rev-vdW-DF2 gives Co(CO)3(a) → Co(CO)2(a) + CO(a) on the cobalt (0001) surface (remark: the program warned about an electronic state) a breaking Co-O bond distance at the TS of 2.38 angstrom, a ν‡ (magnitude of the imaginary frequency, fixed slab) of 90 cm-1, a total net Bader charge of the adsorbed species in the TS geometry of -1.31 e and a zero-point energy correction to the forward activation energy of -0.02 eV.
PBEsol ΔSCF on r²SCAN+rVV10 geometries gives a Br atom (in Br2HHfO; bonded to Hf; one of 2 alike) of the adsorbed product of the step O-HfBr3* + H2O → O-HfBr2(OH)* + HBr (earlier: HfBr4 binds at O-H and loses Br as HBr) on α-cristobalite SiO2(101) slab with single (Q3) silanols at a coverage of 4.9 nm⁻² (coverage 0.61 per nm²) (remark: not checked against measurements; the product may have lower forms) a Br 3d5/2 core-electron binding energy shift (ΔCEBE) relative to Br bound to Hf in an isolated HfBr4 molecule of -1.66 eV.
r²SCAN+rVV10 gives (Mg, Ta)-codoped w-AlN with Mg on 4.17% and Ta on 2.08% of cation sites (stress-free, one quasi-random Al45Mg2TaN48 cell) an average AIM (Bader) charge of Al of 2.50 e, an average AIM (Bader) charge of Mg of 1.69 e, an average AIM (Bader) charge of Ta of 2.53 e and an average AIM (Bader) charge of N of -2.47 e.
ωB97X-D3(BJ) gives gaseous PH(OH)⁻ (singlet, anion of: hydrido(hydroxo)phosphorus) a central atom–ligand distance d(P–H) of 1.440 angstrom, a P–O distance of 1.754 angstrom and a H–P–O interatomic angle of 97 deg.
DFT (r2SCAN) predicts that a vacant O site with 2 of the surrounding O atoms replaced by 2 N near the SiO2/InGaZnO4 interface (both amorphous, model 2) (2.3 Å into the amorphous InGaZnO4 from interface 1) (remark: one site in one model; a metastable level in HSE06; the glass itself may hold the carrier; the defect moves or rebonds away from this site; includes a wider rearrangement of the stack; an unsure charge correction; its depth differs with its charge; the same calculation in HSE06 missed its lab check) has a Fermi level above the amorphous InGaZnO4 VBM at which charge states +2 and +1 have equal formation energy of 0.73 eV.
LAK on r²SCAN geometries gives a Zn atom (bonded to 4 O; 3.57 Å from the defect) at an O vacancy (charge +2; the missing O was bonded to 3 Ga; nearest metals Ga at 2.3 Å, Ga at 2.3 Å, Ga at 2.6 Å, Ga at 2.8 Å and Ga at 3.5 Å) in amorphous Ga-Zn-O with Ga:Zn = 5:1 (remark: such values missed their lab check; a learned potential made the glass) a ⁶⁷Zn quadrupole coupling constant (C_Q) of -30.5 MHz.
LAK on r²SCAN geometries predicts that an O atom (bonded to 2 Ga and 2 Zn at 1.90 to 2.26 Å) in amorphous phase of InGaZnO4 (270 K/ps quench) (defect-free, quenched sample 3) (remark: such values missed their lab check; a learned potential made the glass) has a C_Q (e²qQ/h) of ¹⁷O of 4.21 MHz.
binary-encounter-Bethe (BEB) theory on Hartree-Fock orbitals with an ωB97M-V threshold gives gaseous HNSi (name: iminosilylene) (remark: not checked against measurements) an E(σ_max) for electron-impact ionization of 62 eV.
HSE06 on r²SCAN geometries gives an O atom (bonded to 2 Ga and 1 Zn at 1.81 to 2.07 Å) (the lower in coupling of 2 such) in amorphous In-Ga-Zn-O (In:Ga:Zn = 1:3:2) (defect-free, quenched sample 7) (remark: such values missed their lab check; a learned potential made the glass) a C_Q (e²qQ/h) of ¹⁷O of 4.08 MHz.
DD-r²SCAN gives migration of the germanium interstitial in 4H-silicon carbide (P6_3mc, No. 186) (path: the lowest for long-range travel within one plane, charge +2) (remark: a rival form or path lies close; not checked against measurements) a ΔP_min, lowest principal value of the transition-state elastic dipole tensor less the orientational average of the ground-state one (P > 0 for expansion) of -3.5 eV, a ΔP_2 (ΔP_1 ≤ ΔP_2 ≤ ΔP_3), principal values of the saddle-point elastic dipole minus the orientation-averaged ground-state dipole, positive = expansive of 0.0 eV and a ΔP_max, largest principal elastic dipole of the transition state after subtracting the orientation-averaged ground-state dipole (positive for dilatation of the crystal) of 11.1 eV.
DFT (r2SCAN) predicts that the substitutional-interstitial Mo-N pair (Mo on the Cu site) in cubic copper (Fm-3m, No. 225) (108-site supercell, 4.10 Å apart, sharing 1 host neighbour, N beside 6 Cu) (remark: not checked against measurements) has an E_b (positive if bound) of 0.052 eV.
optB88-vdW//r²SCAN+rVV10 gives the reaction Si-H* + PCl3 → Si-Cl* + PHCl2 on H-covered Si0.5Ge0.5(100)-(2×1) in which both atoms of every dimer carry one H each (1.22 nm² cell) (remark: r2SCAN+rVV10 missed its lab check on barriers; one random arrangement of the alloy; the saddle covers only part of the step) an activation barrier from the adsorbed state of 1.18 eV and an apparent barrier (transition state vs. separated reactants) of 0.74 eV.
DFT (r2SCAN) gives an In atom (bonded to 6 O; to 5 O without the defect; 2.68 Å from the defect) at interstitial H (charge -1; as a hydroxyl; nearest metals In at 2.6 Å, Zn at 2.7 Å, In at 2.7 Å, In at 2.7 Å and Zn at 2.8 Å) in amorphous In-Zn-O with In:Zn = 2:1 (remark: such values missed their lab check, which had only other elements; a learned potential made the glass; it may ionize in a larger cell; metals trap two of the electrons, and in HSE06 such forms are almost never as stable as charge +1) a ¹¹⁵In NMR quadrupolar coupling parameter C_Q of 158 MHz and an EFG asymmetry parameter η of 0.56.
LAK on r²SCAN geometries gives a Zn atom (bonded to 4 O at 1.90 to 2.03 Å) in amorphous Ga-Zn-O with Ga:Zn = 1:5 (defect-free, quenched sample 1) (remark: such values missed their lab check; a learned potential made the glass) a ⁶⁷Zn quadrupole coupling constant (C_Q) of -25.1 MHz.
transition-state theory on RPBE//r²SCAN+rVV10 predicts that the reaction Si2H6(g) → SiH3* + SiH3* (dissociative adsorption) at the two atoms of one dimer (bare Si and bare Si) on otherwise H-terminated Si0.75Ge0.25(001)-(2×1) (2.41 nm² cell) (remark: r2SCAN+rVV10 missed its lab check on barriers; one random arrangement of the alloy) has a log10(rate/s⁻¹) per free site from the gas at 1 Torr, 400 °C of -5.2, a log10(rate/s⁻¹) per free site from the gas at 1 Torr, 600 °C of -3.6, a log10(rate/s⁻¹) per free site from the gas at 1 Torr, 800 °C of -2.6 and a log10(rate/s⁻¹) per free site from the gas at 1 Torr, 1000 °C of -1.8.
hybrid DFT (HSE06) predicts that nitrogen substituting for oxygen in amorphous indium gallium zinc oxide (In:Ga:Zn = 3:2:1) (mean over 4 sites with 1 In + 1 Ga + 1 Zn around the defect's anion, Fermi level at the conduction band minimum, against ½N2 and ½O2) (remark: a learned potential made the glass; not checked against measurements, and a related check on crystals missed; a single hole may be bound too weakly) has an E_form, charge state 0 of 4.55 eV.